Computed values

PBEsol predicts that the gallium aluminum arsenide Ga₂AlAs₃ (space group Imm2, #44) (+4.5% isotropic strain within the (001) plane) (remark: doubtful: the gap is so narrow that the bands may be inverted) has a hole mass (harmonic mean over directions) of 0.054 m_e.
PET-MAD-S 1.6 (machine-learned potential) gives InGa3N2As2 (space group Pm) (+1.5% biaxial strain in the (001) plane) a volume of 17.8 Å³ per atom.
PBEsol gives the barium strontium titanium oxide BaSrTi₂O₆ (space group P4mm, #99) (in the SrPbTi₂O₆ lattice) a static dielectric constant of 216.1. In experiments on unstrained Ba0.5Sr0.5TiO3 (alloy, Pm-3m), the static permittivity is 1994 (ceramic, 298 K, at 100 MHz).
PBEsol gives ScNi₂Se₃F (space group P6̄m2, #187) a calculated band gap of 0.00 eV.
PBE gives ferroelectric orthorhombic ZrO₂ (+1.6% [001] uniaxial strain, lateral dimensions fixed) (remark: without LO-TO splitting) a highest zone-center phonon of 690 cm⁻¹. When unstrained ZrO2 (monoclinic, P21/c) is measured, the highest zone-centre phonon is 757 cm⁻¹ (highest Raman-active mode, Raman spectroscopy).
PBE predicts that B1 LiCl (+2% isotropic strain within the (111) plane) has a calculated smallest direct gap of 6.268 eV. Measurements on unstrained LiCl (rock salt, Fm-3m) find a band gap of 9.4 eV (mostly low-temperature values).
SevenNet-l3i5+D3(BJ) (machine-learned potential) predicts that Na₃LiCl₃I (space group R3m, #160) (+1% isotropic strain within the (0001) plane) has an energy relative to the unstrained cell of 0.649 meV/atom and a mean in-plane stress, positive in tension of 0.446 GPa.
LDA gives Co₃SSe₂ (space group P4/nmm, #129) (remark: doubtful) a volume of 15.7 Å³ per atom.